Simulation summary

* potassium silver hafnium telluride KAgHfTe₃ (P2₁/m, No. 11): r2SCAN+rVV10 formation energy -0.90 eV/atom
* Ag16Cd7Ge8TcTe8Se24 (Cm): r2SCAN formation energy -0.28 eV/atom
* lanthanum lead nitride La₆Pb₃N₂ (I4/mmm, No. 139): r2SCAN formation energy -1.11 eV/atom
* ArEr9Ni18Al27 (P6/mmm), no spin: r2SCAN formation energy -0.59 eV/atom
* perovskite calcium zirconium sulfide (Pnma, No. 62): r2SCAN+rVV10 formation energy -2.05 eV/atom
* Sc3B4 (R-3m): r2SCAN+rVV10 formation energy -0.78 eV/atom
* Rh2O3(II)-type gallium oxide: r2SCANh formation energy -2.03 eV/atom [observed: Ga2O3 (β, monoclinic, C2/m): formation enthalpy = -1089.1 kJ/mol]
* hafnium germanide Hf₃Ge (Pm-3m, No. 221): r2SCAN formation energy -0.27 eV/atom